Calculated properties

Within PET-OMAD-S (machine-learned potential), ordered NbMoS<sub>3.5</sub>Se<sub>0.5</sub> (Cm) (remark: doubtful: it includes the strain energy of another functional's geometry) is found to have a formation energy per atom of -1.03 eV atom⁻¹. Within PET-OMAD-S (machine-learned potential), IrCu<sub>2</sub>Al<sub>4</sub> (Cmmm) is found to have a formation energy per atom of -0.47 eV atom⁻¹. Within optB88-vdW, V<sub>5</sub>Ru<sub>2</sub> (C2/m) (remark: doubtful: it includes the strain energy of another functional's geometry) is found to have a formation energy per atom of -0.31 eV atom⁻¹. B5As3Sb2 (C2) was studied in TM (remark: doubtful: it includes the strain energy of another functional's geometry), where its formation energy per atom equals 0.16 eV atom⁻¹. ordered CdSe<sub>0.4</sub>Te<sub>0.6</sub> (Imm2) was studied in vdW-DF2 (remark: doubtful: it includes the strain energy of another functional's geometry), where its formation energy per atom equals -0.47 eV atom⁻¹. Within LDA, Ga3NPAs (Imm2) (remark: doubtful: it includes the strain energy of another functional's geometry) is found to have a formation energy per atom of -0.25 eV atom⁻¹. Within r²SCAN+SOC, ScZrS (P4/nmm) (remark: doubtful: it includes the strain energy of another functional's geometry) is found to have a formation energy per atom of -1.36 eV atom⁻¹. Within LDA, an atomically thin sheet of NbNi<sub>2</sub>Te<sub>2</sub>Se (P2<sub>1</sub>/m) (1 ML) (remark: doubtful: it includes the strain energy of another functional's geometry) is found to have a formation energy per atom of -0.39 eV atom⁻¹. AgCo<sub>4</sub>MnTe<sub>7</sub>Se (R3m) was studied in r²SCAN, where its formation energy per atom equals -0.21 eV atom⁻¹. Within PET-OMat-S (machine-learned potential), YRuSn<sub>2</sub> (Cmcm) is found to have a formation energy per atom of -0.51 eV atom⁻¹. Within BLYP+D3, In3AlGaSbAs4 (Cm) (remark: doubtful: it includes the strain energy of another functional's geometry) is found to have a formation energy per atom of -0.40 eV atom⁻¹. Within rev-vdW-DF2, Li<sub>4</sub>SrBi<sub>2</sub> (R-3m) (remark: doubtful: it includes the strain energy of another functional's geometry) is found to have a formation energy per atom of -0.68 eV atom⁻¹. Within SevenNet-0 (machine-learned potential), Sc8FeRu3Pd4 (I4/mmm) is found to have a formation energy per atom of -0.77 eV atom⁻¹. Within r²SCAN+D3(BJ), Bi2Sb4S4Te5 (Cm) is found to have a formation energy per atom of -0.25 eV atom⁻¹. AgZnPSO3 (P1) was studied in SevenNet-l3i5 (machine-learned potential), where its formation energy per atom equals -1.33 eV atom⁻¹. SrCa<sub>3</sub>Rh (P-1) was studied in HSE06 (remark: doubtful: it includes the strain energy of another functional's geometry), where its formation energy per atom equals -0.23 eV atom⁻¹.